Computed values

| compound | symmetry | system | theory | Bader charge of Hf (ground state) [e] | change in the Bader charge of Hf (from the perfect crystal) [e] |
|---|---|---|---|---|---|
| monoclinic HfO2 | P21/c | Sn on Hf's site next to interstitial O, charge +2, atom: Hf with 8 O at 2.04 to 2.26 Å, 2.3 Å from the defect | r²SCAN | 2.62 | -0.03 |